Calculated properties

amorphous phase of In-Ga-Zn-O with 2:3:1 cation stoichiometry, In atom (bonded to 6 O; 3.90 Å from the defect) at interstitial H (charge -1; as H on metal; nearest metals In at 1.8 Å, Ga at 1.9 Å, In at 2.5 Å, Zn at 2.6 Å and In at 3.2 Å) | HSE06 on r2SCAN geometries (remark: such values missed their lab check, which had only other elements; a learned potential made the glass; usually not the lowest form at this charge) | quadrupole coupling constant C_Q of ¹¹⁵In 205 MHz
Ru(dmpd)2 adsorbed on Ru(10-11), dmpd: 2,4-dimethylpentadienyl | detailed balance with unit sticking on optB88-vdW//rev-vdW-DF2 (remark: the same calculation in rev-vdW-DF2 missed its lab check on binding energies) | log10(k_d/s⁻¹) for desorption at 200 °C -1.9 | log10(k_d/s⁻¹) for desorption at 300 °C 1.5 | log10(k_d/s⁻¹) for desorption at 400 °C 3.9
α-AlF3(01-12) at its sixfold site, reaction Al(CH3COO)2* + F* → Al vacancy + AlF(CH3COO)2(g) at a top Al atom (originally bonded to 6 F), 1.92 nm² cell | HSE06-D3(BJ)//r2SCAN+rVV10 (remark: not checked against measurements; a state may be metastable) | energy to desorb the etch product 6.41 eV
α-alumina, V(O)–Zn(Al), charge 0, spin 1/2, about C1 symmetry, nucleus: O with 3 Al at 1.80 to 1.94 Å and 1 Zn at 2.17 Å, 2.17 Å from the atom with the most spin | PBEsol on HSE06 geometries (remark: the sign means little, as η is near 1) | ¹⁷O C_Q 2.53 MHz
bare wurtzite ZnO(10-10), ordered monolayer of the carboxylic acid C7H5F9O2 (R-COOH → RCOO* + H*, R = 1H,1H,2H,2H-perfluorohexyl, H* on a surface anion), 1.99 molecules per nm², 1 per cell | rev-vdW-DF2 (remark: this kind of calculation missed its lab check; such changes were mostly too negative) | vacuum level shift ΔE_vac on coating, excluding band bending 0.12 eV
the gas-phase protolysis SiCl2I2 + HI → SiClI3 + HCl | r2SCAN-D4//ωB97X-D3(BJ) | enthalpy change of the reaction at 298 K 16.9 kJ mol⁻¹
thermal atomic layer deposition of Ti5Si3 on the Si/Ti-terminated Ti5Si3(0001) surface using sequential Ti(CH3CH(CH3)O)4, Si2Cl6 and H2 pulses, doses: 10 Pa for 2 s then 100 Pa for 10 s then 100 Pa for 10 s, with 5 s purges | a mean-field microkinetic model on optB88-vdW//rev-vdW-DF2 (worse than guessing on published processes) (remark: this model missed its lab check; the model has no sink for the precursor's carbon, so any that stays limits growth; some by-products' volatility is assumed; etching; that may be false, as this functional puts deposition too far uphill; the amount may depend on the film's assumed reach) | net Si deposition per ALD cycle at 400 °C -5.6 atoms/nm² | net Ti deposition per ALD cycle at 400 °C -9.4 atoms/nm²
α-cristobalite SiO2(101) with a single-silanol density of 4.9 nm⁻², reaction Zr-O-H* + SiH3(NiPr2) → Zr-O-SiH3* + HNiPr2 (next cycle's ligand exchange; following O-H* + ZrCl4 → O-ZrCl3* + HCl and then O-ZrCl3* + H2O → O-ZrCl2(OH)* + HCl and then O-ZrCl2(OH)* + H2O → O-ZrCl(OH)2* + HCl and then O-ZrCl(OH)2* + H2O → O-Zr(OH)3* + HCl; the grafted Zr is bonded to one O and one OH of the surface), 1.63 nm² supercell | r2SCAN+rVV10 (remark: this method missed its lab check on barriers; a higher saddle may lie on the way) | ΔE‡ from an intermediate 0.34 eV | energy of the transition state with respect to the infinitely separated reactants -0.94 eV
ordered Hf0.5Zr0.5O2 in Pc, monoclinic, V(O)–La(Zr), O site, 1 Hf + 2 Zr neighbours at a mean 2.11 Å, net moment 0 μB at charge +1 and 1 μB at charge 0 | HISS (remark: such values missed their lab check) | emission linewidth at 0 K for electron capture by the +1 charge state 0.52 eV
clean Rh(111), C atom (bonded to H and 2 C, and to Rh of the surface; one of 3 alike) of intact adsorbed Pt(MeCp)Me3, adsorbate coverage of 1.01 per nm² | RPBE ΔSCF on r2SCAN+rVV10 geometries (remark: not checked against measurements; partly dissociated, with a bond stretched by over 18%) | core-level C 1s binding-energy shift (relative to C bonded to H, 2 C and Pt in gaseous Pt(MeCp)Me3, a mean over 3 such atoms, after adding the adsorbate-free surface's work function) -1.35 eV
WSe2 (tungsten diselenide) in P63/mmc, hexagonal, 2H, uniaxial tensile stress along [10-10] | r2SCAN+rVV10 | gap between the layers (at 0% tensile strain) 3.254 Å | gap between the layers (at 1% tensile strain) 3.253 Å | gap between the layers (at 2.5% tensile strain) 3.251 Å | gap between the layers (at 5% tensile strain) 3.242 Å | gap between the layers (at 7.5% tensile strain) 3.228 Å | gap between the layers (at 10% tensile strain) 3.217 Å
vitreous Zn2SiO4, reaction Zn-O + HCl → Zn-Cl + H-O of one molecule with one Zn-O bond, for one 1.87 Å Zn–O linkage taken as typical, its attacked Zn having 4 bonds to O and its outgoing O having 1 to Si and 2 to Zn, at 111° and 127° to the linkage | r2SCAN on r2SCAN+rVV10 geometries (remark: the same calculation in r2SCAN+rVV10 missed its lab check on reaction energies; a learned potential made the glass; other bonds change too; the search is unsure in glasses with a metal; the molecule falls apart with no barrier; the attacked bond doesn't fully break; includes a lasting rearrangement of the glass) | net reaction energy E_rxn (reference: molecule in vacuum and empty glass matrix, negative values favorable) 0.31 eV
hydroxylated monoclinic HfO2(-111) surface (2.3 terminal OH/nm², 2.3 bridging OH/nm²), surface O atom (bonded to 3 Hf, and to B of the adsorbate; 1.1 Å below the adsorbate-free surface's top heavy atom) beside intact adsorbed BH3, adsorbate coverage of 0.76 per nm² | r2SCAN on r2SCAN+rVV10 geometries | O Bader charge (ground state) -1.46 e | Bader charge of O with the core hole (hole charge included) -0.89 e
monoclinic zirconia, Ti(Zr), charge -1, spin 1/2, about C1 symmetry, nucleus: O with 3 Zr at 2.13 to 2.23 Å and 1 Ti at 2.18 Å, 2.18 Å from the atom with the most spin | DD-PBE0 on HSE06 geometries (remark: the sign means little, as η is near 1) | ¹⁷O C_Q -0.65 MHz
protonolysis reaction NbF2I3(g) + HI(g) → NbFI4(g) + HF(g) | transition-state theory with Eckart tunneling on PW6B95-D3(BJ)//ωB97X-D3(BJ) (remark: the same calculation in ωB97M-V missed its lab check on rates) | log10 k at 100 °C (high-pressure limit, k in cm³ molecule⁻¹ s⁻¹) -20.3 | log10 k at 200 °C (high-pressure limit, k in cm³ molecule⁻¹ s⁻¹) -18.9 | log10 k at 300 °C (high-pressure limit, k in cm³ molecule⁻¹ s⁻¹) -17.9 | log10 k at 400 °C (high-pressure limit, k in cm³ molecule⁻¹ s⁻¹) -17.3
the gas-phase dissociative ionization e⁻ + P(NEt2)2(OH) → P(NEt2)2⁺ + OH + 2 e⁻ | PBE0-D3(BJ)//ωB97X-D3(BJ) (remark: not checked against measurements) | reaction threshold energy from thermochemistry at 0 K 9.28 eV
beta-Ga2O3 in C2/m, In on Ga's site next to interstitial O, charge -1, spin 1/2, on the Ga site with 6 O at a mean 2.00 Å, about C1 symmetry, nucleus: In with 7 O at 2.10 to 2.29 Å, part of the defect, 2.29 Å from the atom with the most spin | r2SCAN on HSE06 geometries (remark: this charge is never the stable one) | e²Qq/h of ¹¹⁵In 125 MHz | net unpaired spin inside the atomic Voronoi polyhedron -0.006 electrons
2H-MoS2 in P63/mmc, N on S's site next to Nb on Mo's site, 2H polytype, at the measured lattice, charge -1, Cs symmetry, local vibrational mode: the highest of 4 | r2SCAN | ν_harm(¹⁵N) − ν_harm(¹⁴N) for isotopic substitution of the defect N -17.5 cm⁻¹
N vacancy plus F close to the interface between Si3N4 and a polar face of GaN, 5.1 Å into amorphous Si3N4 from interface 1 (Ga face, (0001), of GaN) | HSE06 (remark: one site in one model) | net spin magnetic moment in charge state 0 0.00 μB | minimum bond length at the F atom (F–Si bond), charge state 0 1.605 Å | IAO charge on the fluorine atom (q = 0) -0.55 e
amorphous oxide of Ga and Zn in the atomic ratio 1:2, Ga atom (bonded to 4 O; 3.81 Å from the defect) at an O vacancy (charge +2; the missing O was bonded to 1 Ga and 2 Zn; nearest metals Zn at 2.1 Å, Zn at 2.1 Å, Ga at 2.5 Å, Zn at 2.9 Å and Zn at 3.3 Å) | r2SCAN (remark: such values missed their lab check; a learned potential made the glass; includes a lasting rearrangement of the glass) | ⁷¹Ga NMR quadrupolar coupling parameter C_Q 10.8 MHz | electric-field-gradient (EFG) asymmetry η 0.53
single W atom adsorbed on a pseudomorphic Ru bilayer on Cu(111) | PBEsol (remark: probably depends on the cell's size; the added element's arrangement is assumed) | d_TS(ad–Ru), shortest, lowest-barrier hop 2.39 Å | height above the topmost atom of the clean surface at the saddle point of the lowest-barrier hop 1.87 Å | q_Bader at the saddle point of the easiest hop 0.51 e | magnitude of the adatom's Hirshfeld spin moment at the transition state of the lowest-barrier hop 0.00 μB
amorphous oxide of In and Ga in the atomic ratio 1:2, O atom (neighbours Ga at 1.80 Å (which has 4 O), In at 2.02 Å (6 O), In at 2.22 Å (7 O)), melt-quench model no. 7, without defects | HSE06 ΔSCF on r2SCAN geometries (remark: not checked against measurements; a learned potential made the glass) | E_B(O 1s) − ⟨E_B(O 1s, defect-free film)⟩ -0.73 eV
4H-silicon carbide in P63mc, hexagonal, Cl(C)–Be(Si), 4H polytype, charge 0, spin 1/2, on the hexagonal site of C and the quasi-cubic site of Si, about C1 symmetry, nucleus: C with 4 Si at 1.83 to 1.90 Å, 1.83 Å from the atom with the most spin, the lower in isotropic coupling's size of 2 such | r2SCAN on HSE06 geometries (remark: in a test radical the isotropic part was over 25% off the all-electron value) | ¹³C isotropic hyperfine parameter a_iso 26.7 MHz | ¹³C anisotropic hyperfine parameter b (A∥ = a + 2b) 2.41 MHz
the reaction CO* → C* + O* on Mo(321) precovered with 9.0 CO per nm², 1.11 nm² cell | rev-vdW-DF2 (remark: this method missed its lab check on clean surfaces' barriers; the layer has a lower arrangement that the search missed; the surface itself rearranges; counts from the reactant's rearranged layer; the search may have missed a lower arrangement of the layer; any barrier to entering the layer is left out; no saddle was found on the path) | maximum energy along the proposed reaction path, relative to the gas-phase reactant -1.27 eV